Q: What does r2SCAN+rVV10 give for an ultrathin sheet of W₂SeTe₃ (No. 10) (4 layers thick)?
A: The mean nearest-neighbour distance is 2.628 angstrom, the thickness d from the bottommost to the topmost atom is 24.58 angstrom and the mean interlayer d-spacing is 6.982 angstrom.

Task: estimate the r2SCAN result for the (101̄0) facet of LuCuIn (No. 189) (12.6 Å thin film).
Answer: mean nearest-neighbour distance 2.757 angstrom, extent of the slab's atomic coordinates along the surface normal 11.20 angstrom and min. internuclear distance 2.679 angstrom

Task: estimate the r2SCAN result for the (100) facet of MoCo₃ (No. 59) (6.0 Å thin film) (remark: doubtful).
Answer: mean nearest-neighbour distance 2.465 angstrom, extent of the slab's atomic coordinates along the surface normal 4.063 angstrom and min. internuclear distance 2.452 angstrom

Task: estimate the r2SCAN result for the (110) surface of Hf3Zr2N4 (C2/m) (12.1 Å film).
Answer: mean nearest-neighbour distance 2.158 angstrom, extent of the slab's atomic coordinates along the surface normal 11.36 angstrom and min. internuclear distance 1.992 angstrom